Calculated properties

Calculations on the gas-phase protolysis Co(tmeda)Cl2 + H2O2 → Co(tmeda)(OOH)Cl + HCl (tmeda: tetramethylethylenediamine) with ωB97X-D3(BJ) yield a Co-O distance (new bond in the first product) of 1.86 Å, a Co-O Mayer bond order (new bond in the first product) of 0.85, a Hirshfeld charge on the Co in the first product of 0.26 e, a H-Cl distance (new bond in the second product) of 1.28 Å and a H-Cl Mayer bond order (new bond in the second product) of 0.99. With ωB97X-D3(BJ), we obtain for the gas-phase ligand exchange Co(acac)2 + Si2H6 → CoH(acac) + CH3C(O)CHC(CH3)OSiH2SiH3 (acac: acetylacetonate) a Co-O distance (reacting bond in the first reactant) of 1.95 Å, a Co-O Mayer bond order (reacting bond in the first reactant) of 0.97, a Hirshfeld charge on the Co in the first reactant of 0.43 e, a Si-H distance (reacting bond in the second reactant) of 1.49 Å, a Si-H Mayer bond order (reacting bond in the second reactant) of 0.95 and a Hirshfeld charge on the Si at the reaction site in the second reactant of 0.2 e.